First-principles data

1. low-temperature LaIr2Si2: PBEsol e-ph-limited resistivity at room temperature, minimised over current direction 12.96 uOhm cm, ratio of the largest to the smallest principal resistivity 2.59, ρ_ph(77 K) from Ziman's resistivity formula 3.16 uOhm cm, phonon-limited temperature coefficient of resistivity α (300 K) 0.38 % per K, Drude scattering time τ at room temperature 13.9 fs, ħω_p (PBEsol) 4.01 eV
2. PtTl2 (space group #140): r2SCAN e-ph-limited resistivity at room temperature, minimised over current direction 31.60 uOhm cm, ratio of the largest to the smallest principal resistivity 1.63, ρ_ph(77 K) from Ziman's formula with r2SCAN 8.65 uOhm cm, temperature coefficient of resistivity (TCR) due to electron-phonon scattering at room temperature, calculated with r2SCAN 0.337 % per K, Drude relaxation time at room temperature (r2SCAN) 5.4 fs, Drude plasma frequency calculated with r2SCAN 5.00 eV
3. Pt5InP (space group #123): PBEsol e-ph-limited resistivity at room temperature, minimised over current direction 12.87 uOhm cm, ratio of the largest to the smallest principal resistivity 1.41, ρ_ph(77 K) from Ziman's resistivity formula 3.05 uOhm cm, phonon-limited temperature coefficient of resistivity α (300 K) 0.35 % per K, Drude scattering time τ at room temperature 27.1 fs, ħω_p (PBEsol) 3.37 eV
4. ScZrCd (space group #107): PBEsol e-ph-limited resistivity at room temperature, minimised over current direction 35.46 uOhm cm, ratio of the largest to the smallest principal resistivity 1.43, ρ_ph(77 K) from Ziman's resistivity formula 6.53 uOhm cm, phonon-limited temperature coefficient of resistivity α (300 K) 0.36 % per K, Drude scattering time τ at room temperature 13.0 fs, ħω_p (PBEsol) 3.09 eV
5. LaMg2As2 (space group #164): r2SCAN e-ph-limited resistivity at room temperature, minimised over current direction 44.70 uOhm cm
6. NaMgIn2 (space group #123): PBEsol e-ph-limited resistivity at room temperature, minimised over current direction 6.51 uOhm cm, ratio of the largest to the smallest principal resistivity 2.86, ρ_ph(77 K) from Ziman's resistivity formula 1.74 uOhm cm, phonon-limited temperature coefficient of resistivity α (300 K) 0.34 % per K, Drude scattering time τ at room temperature 10.2 fs, ħω_p (PBEsol) 7.59 eV
7. Ca2Cu2I (space group #187): PBEsol e-ph-limited resistivity at room temperature, minimised over current direction 11.82 uOhm cm, ratio of the largest to the smallest principal resistivity 74.38, resistivity of a square wire of width 8 nm at room temperature 20.9 uOhm cm
8. Re3Pt (space group #194): PBEsol e-ph-limited resistivity at room temperature, minimised over current direction 8.20 uOhm cm, ratio of the largest to the smallest principal resistivity 1.46, resistivity of a square wire of width 8 nm at room temperature 17.5 uOhm cm